A substitutional Na impurity at the Sr site adjacent to a substitutional Na impurity at the Sr site (Na_{Sr}–Na_{Sr}) in antiferrodistortive SrTiO3 (charge -1, spin 1/2, about C1 symmetry, nucleus: Na with 8 O at 2.54 to 2.85 Å, part of the defect, 2.83 Å from the atom with the most spin) was studied in hybrid DFT (HSE06) (remark: this charge is never the stable one; some of the distortion may be the host's own), where its quadrupole coupling eQVzz/h of ²³Na equals 0.83 MHz, its field-gradient asymmetry η equals 0.06 and its net spin on the atom (in its Voronoi cell) equals 0.000 electrons. The reaction Cl* + H* → HCl(g) (recombinative desorption) at two top atoms that face each other across a trough (Al-Cl and As-H) on AlAs(110), otherwise clean (1.36 nm² cell) was studied in HSE06-D3(BJ)//r2SCAN+rVV10 (remark: its k-points omit Γ, so the gap may be too wide), where its calculated gap of the thin slab with its surface states (before the step) equals 2.16 eV, its highest occupied level of the slab (before the step, relative to vacuum) equals -6.09 eV, its lowest unoccupied level of the slab (before the step, relative to vacuum) equals -3.93 eV, its calculated gap of the thin slab with its surface states (after the step, with any gaseous product gone) equals 2.20 eV, its highest occupied level of the slab (after the step, with any gaseous product gone, relative to vacuum) equals -6.00 eV and its lowest unoccupied level of the slab (after the step, with any gaseous product gone, relative to vacuum) equals -3.79 eV. Within DFT (r2SCAN), (La, V):HfO2, antipolar orthorhombic Pbca, La/(all cations) = 6.25%, V/(all cations) = 6.25% (stress-free, one quasi-random Hf28La2V2O64 cell) (remark: not checked against measurements) is found to have a shortest edge of the pseudocubic cell of 5.035 Å, a middle edge of the pseudocubic cell of 5.093 Å and a longest edge of the pseudocubic cell of 5.249 Å. Within hybrid DFT (HSE06), a substitutional S impurity at the Si site (S_{Si}) in zinc blende SiGe (an ordered alloy, charge +1, spin 1/2, about Td symmetry, nucleus: Si with 4 Ge at 2.40 to 2.41 Å, 5.97 Å from the atom with the most spin, mean of 12 alike) (remark: the isotropic part lacks core polarization) is found to have an isotropic ²⁹Si hyperfine coupling a of -13.1 MHz and an axial ²⁹Si hyperfine coupling b (A∥ = a + 2b) of -0.62 MHz. the aqueous conversion of [Ce(C5H7O2)(H2O)6]³⁺ (square antiprismatic, singlet, ligand bound by 2 carbonyl O) to [Ce(C5H7O2)(H2O)7]³⁺ (capped square antiprismatic, singlet, ligand bound by 2 carbonyl O) (balanced by liquid water; ligand, in any protonation state: acetylacetonate) was studied in PBE0-D3(BJ)/SMD//B3LYP-D4 with no outer waters (remark: not checked against measurements), where its standard Gibbs energy change at 25 °C equals 6.2 kJ/mol. Within hybrid DFT (HSE06), Al on Hf's site next to Ti on Hf's site in HfZrO4 (Pc) (polar orthorhombic phase, Hf and Zr in alternate (001) planes, charge 0, spin 1/2, about C1 symmetry, nucleus: Zr with 7 O at 2.05 to 2.34 Å, 3.57 Å from the atom with the most spin) (remark: a lower, rearranged state exists; the isotropic part lacks core polarization) is found to have an axial ⁹¹Zr hyperfine coupling b (A∥ = a + 2b) of -0.38 MHz. A random atom in a-In–Ga–Zn–O with cation ratio In:Ga:Zn = 1:4:1 (defect-free) was studied in HSE06 ΔSCF on r2SCAN geometries (remark: not checked against measurements; a learned potential made the glass), where its core-level Ga 2p binding-energy shift (relative to its element's mean in the defect-free film, mean over 16 sites) equals -0.01 eV, its core-level Ga 2p binding-energy shift (relative to its element's mean in the defect-free film, lowest of 16 sites) equals -0.37 eV, its core-level Ga 2p binding-energy shift (relative to its element's mean in the defect-free film, highest of 16 sites) equals 0.38 eV, its scatter (1σ) of the core-level Ga 2p binding-energy shift (over 16 sites) equals 0.20 eV, its core-level In 3d binding-energy shift (relative to its element's mean in the defect-free film, mean over 16 sites) equals -0.07 eV and its core-level In 3d binding-energy shift (relative to its element's mean in the defect-free film, lowest of 16 sites) equals -0.52 eV. Within r2SCAN on HSE06 geometries, antisite In on the P sublattice (In_{P}) in InP (charge -1, spin 1/2, about Cs symmetry, nucleus: In with 3 P at 2.54 to 2.56 Å and 1 In at 2.79 Å, 2.79 Å from the atom with the most spin) (remark: the isotropic part lacks core polarization; in a test radical the isotropic part was over 25% off the all-electron value) is found to have an isotropic ¹¹⁵In hyperfine coupling a of 907 MHz and an axial ¹¹⁵In hyperfine coupling b (A∥ = a + 2b) of 105 MHz. Within r2SCAN+rVV10//rev-vdW-DF2, CH3N(CH2)CH2CH2N(CH3)CH3 transfer from adsorbed Ni(CH3N(CH2)CH2CH2N(CH3)CH3)Cl2 to the Al-terminated NiAl(100) surface to leave adsorbed NiCl2 (remark: this method puts whole depositions too far uphill) is found to have a reaction energy (each species adsorbed separately) of 0.29 eV. Within LC-ωPBE-D3(BJ)/SMD//B3LYP-D4, the aqueous cleavage of the Si-Ge bond of Si(GeH3)(OH)2-GeH3 (a cluster model of SiGe) by HF2⁻ (4 further explicit waters, etchant at 1 mol/L, associative path) (remark: this method missed its lab check) is found to have a Gibbs energy of the reactant complex relative to the separated reactants (25 °C) of 15.4 kJ/mol, a Gibbs energy of the first transition state relative to the separated reactants (Si-F forms, 25 °C) of 51.8 kJ/mol, a Gibbs energy of the first intermediate relative to the separated reactants (adduct, 25 °C) of 39.1 kJ/mol, a Gibbs energy of the second transition state relative to the separated reactants (Si-Ge breaks, 25 °C) of 53.8 kJ/mol, a Gibbs energy of the second intermediate relative to the separated reactants (with the bond broken and a new group on the center, 25 °C) of 35.4 kJ/mol and a Gibbs energy of the third transition state relative to the separated reactants (2 H transfers, 25 °C) of 35.3 kJ/mol. An O atom (bonded to 2 Si at 1.60 to 1.72 Å with an angle of 149°; 2.4 Å from the defect's centre; 0.2 Å into the Si from the interface) at interstitial H (charge -1; 0.1 Å into the amorphous Si4O5N2 from the interface) in a stack of Si4O5N2/Si(001) was studied in HSE06 ΔSCF (remark: atoms' shifts narrowly missed their lab check; one small model of the interface), where its core-level O 1s binding-energy shift (relative to the same atom without the defect) equals -0.79 eV. The reaction O-H* + Ti(NEtMe)4 → O-Ti(NEtMe)3* + HNEtMe (first ligand exchange) on (101)-oriented alpha-cristobalite SiO2 with a silanol number of 4.9 OH/nm2 (all single silanols) (1.63 nm² cell) was studied in HSE06-D3(BJ)//r2SCAN+rVV10 with a ωB97M-V cluster correction (remark: r2SCAN+rVV10 missed its lab check on barriers; a higher saddle may lie on the way; the saddle covers only a later part of the step), where its activation barrier (from the start of the path) equals 0.16 eV, its transition-state energy (relative to the separated reactants) equals -1.26 eV and its overall barrier (largest rise from any state to a later one, desorption included) equals 0.32 eV. Within rev-vdW-DF2, an ordered monolayer of the alcohol C4H10O (R-OH → RO* + ½ H2, R = butyl) on unmodified molybdenum (110) (remark: this kind of calculation missed its lab check) is found to have a packing density with the lowest energy per molecule (out of 3.58, 4.09 and 4.77) of 3.58 molecules/nm². Within a mean-field microkinetic model on r2SCAN+rVV10//rev-vdW-DF2 (worse than guessing on published processes), ruthenium thermal ALD on the Ru(0001) surface by alternating RuH2(PF3)4 and H2 pulses (doses: 10 Pa for 2 s then 100 Pa for 10 s, with 5 s purges) (remark: this model missed its lab check; no growth of Ru, with solid Ru2P favoured; that may be false, as this functional puts deposition too far uphill; not yet steady; a gap in growth may be false, as a full layer can jam in the model) is found to have a net Ru growth per cycle (300 °C) of 0.038 atoms/nm². Within transition-state theory on RPBE with r2SCAN+rVV10's prefactor, a lone W adatom on the Au-alloyed Cu(111) surface, with Au in 25% of top-layer sites (remark: not checked against measurements; the added element's arrangement is assumed; the prefactor is assumed, and may be tenfold off) is found to have a rate per path of exchange with a surface atom (25 °C) of 63 s⁻¹, a rate per path of exchange with a surface atom (100 °C) of 7700 s⁻¹, a rate per path of exchange with a surface atom (250 °C) of 1.8e+06 s⁻¹ and a rate per path of exchange with a surface atom (400 °C) of 3.8e+07 s⁻¹. the reaction Ti(CH3)Cl3* + Si* → Ti(CH3)Cl2* + SiCl* on Si/Ti-terminated Ti5Si3(0001) was studied in rev-vdW-DF2 (remark: this method missed its lab check; the program warned about an electronic state; the barrier may be too low, as DFT didn't follow the whole path), where its activation barrier from the separately adsorbed reactants equals 0.81 eV.